Calculations on B interstitial segregant at the (112)[1-10] symmetrical tilt grain boundary in C11b-type WSi2 (1 solute atom per 0.82 nm²) with r2SCAN (remark: not checked against measurements) yield a Rice-Wang change in cleavage work per impurity atom (negative when embrittling), impurity at its minimum-energy site on either cleaved surface of -0.61 eV, a solute-induced change in work of separation, with the solute at its most stable site on either fracture surface of -0.12 J/m² and a surface segregation energy from an interstitial site in bulk WSi2, solute at its most stable site on either fracture surface (negative if bound) of -2.87 eV.